At the PET-OMat-S (machine-learned potential) level, Ti2HfBi (space group P4/mmm) shows a stiffness matrix element C44 of 60.26 GPa and a polycrystalline Poisson's ratio ν (Hill average) of 0.307.
At the HSE level, CaAu2AgZn2 (space group P-3m1) shows a near-Fermi-level density of states (DOS, window half-width ≈ 0.2 eV) of 0.301 states/eV per atom, a Hill shear modulus of 27.19 GPa, an E$_{VRH}$ of 71.64 GPa, a stiffness matrix element C11 of 134.2 GPa, a stiffness matrix element C12 of 70.11 GPa and a stiffness matrix element C13 of 43.54 GPa.